Calculated properties

Within r²SCAN with HSE06 band edges, substitutional Al on the Zr site in Y4Zr3O12 [P-1] (site 1a at 0 0 0, in the growth that favours it most) (remark: further charges may be stable) is found to have a charge-state +1 formation energy (E_F at the VB maximum) of 1.12 eV, a charge-state 0 formation energy (E_F at the VB maximum) of 2.36 eV and a charge-state -1 formation energy (E_F at the VB maximum) of 3.63 eV.
Within r²SCAN+rVV10 with HSE06 band edges, a Ba-on-Zr antisite in GdFeO3-type BaZrS3 (in the growth that favours it most) (remark: further charges may be stable) is found to have a charge-state 0 formation energy (E_F at the VB maximum) of 2.74 eV and a charge-state -2 formation energy (E_F at the VB maximum) of 5.44 eV.